According to DFT-PBEsol, the (010) facet of tantalum niobium antimonide (TaNbSb2) [Imm2] (5.6 Å thin film) has an average nearest-neighbour interatomic distance of 2.792 Å, a slab thickness between the outermost nuclei of 4.796 Å and a smallest interatomic separation of 2.678 Å. Measurements on Te (A8, P3121) find a Young's modulus of 41.2 GPa. Measurements on Te (P3121) find a shear modulus of 15.4 GPa. According to optB88-vdW, Te [Pm-3m] has a DOS within ~0.4 eV of EF of 0.623 states/eV per atom, a Voigt–Reuss–Hill shear modulus of 13.67 GPa, a VRH-averaged elastic modulus E of 37.85 GPa, a C11 of 109.0 GPa, a C12 of 26.94 GPa and a C44 of 5.11 GPa. At the AM05 level, rutile VO2 [P42/mnm] shows a net magnetic moment μ of 0.3 Bohr magnetons per atom. At the DFT-PBEsol level, a neutral native niobium interstitial (Nb_i) in sodium tantalum niobium oxide (Na2TaNbO6) [C2] (30-atom cell, chemical potentials of the pure elements) shows a formation energy E_f of 3.3 eV.